{"compound": "intermetallic NbCu", "space_group": "P4/nmm", "method": "PBE", "crystallographic density Dx [g cm⁻³]": 8.379, "⟨dNN⟩ [Å]": 2.677, "unit cell dimension a [Å]": 3.299, "c [Å]": 5.698, "average Nb-site bond length (14 nearest neighbors) [Å]": 2.933}